- tetragonal PbTiO3 [P4mm], Se on O's site, on the 1b site with 1 Ti neighbours at a mean 1.76 Å: hybrid DFT (HSE06) shortest Se–O separation, defect charge +6 1.70 angstrom, Se off-site displacement, q = +6 1.92 angstrom, shortest Se–Ti separation, defect charge +1 2.46 angstrom, Se off-site displacement, q = +1 0.02 angstrom, shortest Se–Ti separation, defect charge 0 2.39 angstrom, Se off-site displacement, q = 0 0.03 angstrom